Computed values

Within DFT-r2SCAN, the (0001) surface of CoTiO3 (R-3) (4.6 Å film) is found to have a work function of 5.50 eV.

Within DFT-HSE06, S at the O position (SO) (site 2 of 2) in a sheet of ScOI (1 of 8 replaced) (remark: doubtful) is found to have an electron affinity of 3.44 eV.

Within DFT-PBEsol, ZnGaBi(110) surface (F-43m) (13.9 Å slab) is found to have a surface energy of 0.51 J/m2.

Sb at the P position (SbP) (next to 3 Al and 1 In) in InAl3P3As (Amm2) (1 of 12 replaced) was studied in DFT-HSE06, where its theoretical widest gap near the Fermi level equals 1.628 eV and its theoretical gap between filled and empty levels equals 1.628 eV.

Within PBEsol+DMFT, antiperovskite MgCo3C is found to have a largest lasting moment of a d shell in the paramagnet of 0.378 μB and a largest instantaneous moment of a d shell of 1.436 μB.

Within AM05, a neutral vacancy on the P sublattice (VP) in ThP2S6 (P4_2/m) (supercell size: 36 atoms) is found to have a net spin moment of the cell of 1 μB and a largest spin moment on one atom of 0.243 μB.

Ag3GaAl2 (Pmmn) was studied in PET-OMAD-S (machine-learned potential), where its formation energy equals -0.08 eV/atom.

Co8Pt3(100) surface (C2/m) (7.8 Å slab) was studied in PET-OMat-S (machine-learned potential), where its surface energy equals 2.43 J/m2.

A neutral vacancy on the vanadium sublattice (v_{V}) in Hf2V3Rh (R-3m) (24 atoms per supercell, pure elements as reference) was studied in rev-vdW-DF2 (remark: doubtful: it includes the strain energy of another functional's geometry), where its formation energy equals 2.75 eV.

A neutral H interstitial in Ca2LaFeO6 (R-3) (40-atom cell) was studied in r2SCAN+rVV10 (remark: not the ground state), where its net spin moment of the cell equals 13 μB and its largest spin moment on one atom equals 3.170 μB.

Y4BSeS2 (Cmmm) was studied in DFT (LDA), where its density of states within about 0.4 eV of the Fermi level equals 0.302 states/eV per atom.

CaNi4Si2(101) surface (I4/mcm) (12.7 Å slab) was studied in DFT-r2SCAN, where its work function equals 3.77 eV.

Within DFT-PBEsol, HfCuGa (P-62m) is found to have a volume of 15.5 Å³/atom.

Within BEEF-vdW, NiTi (I4/mmm) is found to have a density of states within about 0.4 eV of the Fermi level of 1.232 states/eV per atom, a spin polarisation near the Fermi level of 0.23 % and a largest spin moment on one atom of 0.670 μB.

Within DFT-PBEsol, a neutral Pd antisite on the Sn site (PdSn) in a sheet of Pd5SnTe2 (supercell size: 32 atoms) is found to have a density of states within about 0.4 eV of the Fermi level of 0.552 states/eV per atom.

Within HSE06+D3(BJ), Cl at the S position (ClS) (site 6 of 6) in Mo3ReS6Te2 (P1) (1 of 12 replaced) (remark: doubtful: it includes the strain energy of another functional's geometry) is found to have a substitution energy of 0.93 eV.